Computed values

Q: What does DFT (r2SCAN) give for the (110) surface of rock-salt TiN (space group Fm-3m) (ending in TiN over TiN)?
A: The work function is 3.0 eV.
As measured, TiN (Fm-3m) has a work function of 3.75 eV.

Q: What does DFT (r2SCAN) give for the (1 0 1) La3 N3 Ni2 P2 surface (space group I4/mmm, tetragonal) (Ni-terminated, with P beneath)?
A: The work function is 3.4 eV.

Q: What does DFT (r2SCAN) give for the (010) surface of Sc6As5Te (space group C2/m) (ending in 2 As over 2 Sc)?
A: The work function is 4.0 eV.

Task: estimate the r2SCAN+rVV10 result for the (1 1 2) kesterite-type Cu₂ZnGeTe₄ surface (Cu₂ZnGe-terminated, with 4 Te beneath).
Answer: work function 4.5 eV